With DFT-PBEsol, we obtain for tetragonal SrBaTi₂N₄ (#99) an elastic constant C13 of 71.89 GPa, an elastic constant C33 of 147.0 GPa, an elastic constant C44 of 43.56 GPa, a Poisson's ratio (Hill average) of 0.314, a longitudinal speed of sound in a polycrystal of 6.009 km/s and a transverse speed of sound in a polycrystal of 3.132 km/s.